With a mean-field microkinetic model on RPBE//rev-vdW-DF2 (worse than guessing on published processes), we obtain for thermal ALD of Rh on Rh(111) from [RhCl(CO)2]2, then AlH3(N(CH3)3) (doses: 10 Pa for 2 s then 100 Pa for 10 s, with 5 s purges) (remark: this model missed its lab check; the model has no sink for the precursor's carbon, so any that stays limits growth; some by-products' volatility is assumed; saturation is unsure, as dense layers rebuild the surface; unlimited, CVD-like growth from an endless supply of gas, off the film's composition, with solid C favoured; the co-reactant alone keeps depositing its own metal) a net Rh growth per cycle (300 °C) of 830 atoms/nm² and a net Rh growth per cycle (400 °C) of 640 atoms/nm².